DFT results

At the HSE06 level, the (110) surface of TiVMoCo in P4mm (6.4 Å film) shows a calculated band gap of 0.00 eV.